First-principles data

compound  symmetry  method  result
monoclinic Al2MnBeO6  P2_1/c  HSE  theoretical electronic band gap 3.79 eV
monoclinic Al3FeCu4O8  P2/m  r²SCAN+U  volumetric mass density 5.23 g/cc; formation energy with respect to competing phases 10 meV/atom